## a shorted capacitor of polar (Pca21) Hf0.5Zr0.5O2 (001) between Mo(110) electrodes, 8 cation planes thick, ordered alloy, bcc Mo strained to fit the film, single domain, polarization counted from cubic fluorite, with Si in place of all the outermost cations at its top interface, polarized away from the top interface
TASK on r2SCAN+rVV10 geometries results
remark: not checked against measurements
Δ(E_CBM − E_F) at the top interface relative to the stoichiometric termination: 0.06 eV

## (111)-oriented polar orthorhombic ZrO₂ (space group Pca2_1) between short-circuited (0001)-oriented ruthenium electrodes, 6 cation planes thick, hcp Ru strained to fit the film, abrupt single-domain model, polarization counted from cubic fluorite, with 1 O added for each outermost cation at its top interface, polarized toward the top interface
r2SCAN+rVV10 results
remark: not checked against measurements
Δ(E_CBM − E_F) at the top interface relative to the stoichiometric termination: 0.30 eV

## (001)-oriented polar orthorhombic ZrO₂ (space group Pca2_1) between short-circuited (110)-oriented molybdenum electrodes, 8 cation planes thick, bcc Mo strained to fit the film, abrupt single-domain model, polarization counted from cubic fluorite, with 1 O added for each outermost cation at its top interface, polarized away from the top interface
TASK on r2SCAN+rVV10 geometries results
remark: not checked against measurements
Δ(E_CBM − E_F) at the top interface relative to the stoichiometric termination: 0.37 eV

## short-circuited TiN(111)/ZrO₂(001)/TiN(111) capacitor with a polar Pca2_1 film and Ti-terminated electrodes, 8 cation planes thick, rock-salt TiN strained to fit the film, abrupt single-domain model, polarization counted from cubic fluorite, with 1 O added for each outermost cation at its top interface, polarized away from the top interface
LDA on r2SCAN+rVV10 geometries results
remark: not checked against measurements; a band edge is near the Fermi level in r2SCAN+rVV10, so carriers may spill into the film in the reference capacitor; electrons in the film probably pin an interface's barrier in the reference capacitor
Δ(E_CBM − E_F) at the top interface relative to the stoichiometric termination: 0.44 eV

## (001)-oriented polar orthorhombic ZrO₂ (space group Pca2_1) between short-circuited (110)-oriented tungsten electrodes, 8 cation planes thick, bcc W strained to fit the film, abrupt single-domain model, polarization counted from cubic fluorite, with 1/2 H added for each outermost cation at its top interface, polarized toward the top interface
TASK on r2SCAN+rVV10 geometries results
remark: not checked against measurements
Δ(E_CBM − E_F) at the top interface relative to the stoichiometric termination: -0.22 eV

## short-circuited Pt(111)/Hf₀.₅Zr₀.₅O₂(111)/Pt(111) capacitor with the film in the ferroelectric Pca2_1 phase, 6 cation planes thick, ordered alloy, fcc Pt strained to fit the film, abrupt single-domain model, polarization counted from cubic fluorite, with La in place of all the outermost cations and 1/2 O removed for each outermost cation at its top interface, polarized toward the top interface
RPBE on r2SCAN+rVV10 geometries results
remark: not checked against measurements; an electrode reconstructed; an electrode reconstructed in the reference capacitor
Δ(E_CBM − E_F) at the top interface relative to the stoichiometric termination: 0.56 eV